| Compound | Space group | System | experiment | Method | Remark | Work function Φ [eV] |
|---|---|---|---|---|---|---|
| Nb₃Ni₅Sb₅(100) surface | No. 5 | 9.2 Å film | - | LDA | doubtful: the k-mesh, or the interpolation on it, may be too coarse | 4.46 |
| Sc₄PdAg₃(110) surface | No. 123 | 7.1 Å film | - | PBEsol | - | 3.54 |
| Au2Cu3 | R-3m | (0001) surface, 10.7 Å film | - | HSE12 | doubtful | 4.47 |
| La₂AsSe(110) surface | No. 123 | 15.2 Å film | - | PBEsol | - | 2.84 |
| LaZr2Sn | Cmcm | (001) surface, 4.4 Å film | - | PBEsol | - | 3.33 |
| Pd₂ZnIn₂(100) surface | No. 127 | 6.9 Å film | - | optPBE-vdW | - | 4.47 |
| Hf₃Ti₂S₄Se₆ | - | neutral titanium monovacancy (next to 4 S and 2 Se) in a sheet, 30-atom cell | - | TASK | doubtful: the cell, or its vacuum, may be too small for this result | 6.44 |
| Y₂Fe₃Al(10-10) surface | No. 194 | 13.4 Å film | - | HSE06 | - | 2.75 |
| Sc3HfPd4 | R-3m | (11-20) surface, 11.6 Å film | - | HSE06 | - | 3.56 |
| TiTa₂NbC₄(100) surface | No. 119 | 8.8 Å film | - | HSE06 | - | 3.46 |
| Ca₃Au₄Ge₂(110) surface | No. 12 | 8.2 Å film | - | SOGGA | - | 3.41 |
| CaIn₂Ge₂(11-20) surface | No. 164 | 8.9 Å film | - | PBEsol | doubtful | 3.89 |
| ZrAg4 | - | (001) film, about 14 Å thick ({110} on the underlying cubic axes), with Au for the outermost Ag | - | PBEsol | - | 4.08 |
| VO₂(R) | - | (110) facet, 12.8 Å film | VO2 (P21/c): work function 4.81 eV | PBEsol | - | 5.40 |
| IrPTe(010) surface | No. 31 | 9.8 Å film | - | r2SCAN+rVV10 | - | 4.92 |
| OsRuP₄(110) surface | No. 10 | 12.6 Å film | - | HLE17 | - | 5.85 |